Simulation summary

Calculations on YInF4 [C2/c] with PBEsol yield a mh* (harmonic average over directions) of 1.189 m_e, a modulus of rigidity (Hill average) of 14.36 GPa, an E_VRH of 32.47 GPa, a Poisson's ratio (Voigt–Reuss–Hill average) of 0.131 and a polycrystalline P-wave velocity of 2.847 km s⁻¹.
Calculations on TiSiC2 [P63mc] with r2SCAN yield a mh* (harmonic average over directions) of 0.714 m_e, a modulus of rigidity (Hill average) of 86.02 GPa, an E_VRH of 224.1 GPa, an elastic stiffness constant C11 of 354.3 GPa and an elastic stiffness constant C12 of 116.6 GPa.